First-principles data

compound & case & functional & remark & dielectric displacement at the film centre [μC/cm²] \\
\hline
short-circuited RuO2(100)/Hf0.5Zr0.5O2(001)/RuO2(100) capacitor with a polar Pca2_1 film and O-terminated electrodes & 10 cation planes thick, ordered alloy, rutile RuO2 strained to fit the film, abrupt single-domain model, polarization counted from cubic fluorite & r2SCAN+rVV10 & not checked against measurements; sensitive to spin & 38.2 \\